Q: What does r²SCAN give for Fr2(O2)F6 in P1?
A: The nearest neighbours (O–O) is 1.16 Å, the nearest neighbours (F–F) is 1.66 Å, the nearest neighbours (O–F) is 1.70 Å and the nearest neighbours (Fr–F) is 3.01 Å.

Q: What does r²SCAN give for Ti2PaLi2S6 in C2/m, no. 12?
A: The nearest neighbours (Ti–S) is 2.52 Å, the nearest neighbours (Li–S) is 2.56 Å and the nearest neighbours (Pa–S) is 2.65 Å.